When the reaction Co(CO)3(NO) → Co(CO)3* + NO* on clean TiN(100) (1.16 nm² periodic slab model) is calculated with r²SCAN+rVV10 (remark: the saddle may be that of another motion), the Co–N separation at the saddle point for the bond that breaks is 3.37 Å and the lower bound on the imaginary frequency of the transition state is 47 cm^-1.